First-principles data

Calculations on 15R-ZnS (R3m) (-3.6% uniaxial strain along [11-20], other dimensions held) with mBJ yield a conduction-band effective mass of 0.27 m_0. In experiments on unstrained ZnS (hexagonal (C6v)), the electron mass is 0.28 m_e (single crystal).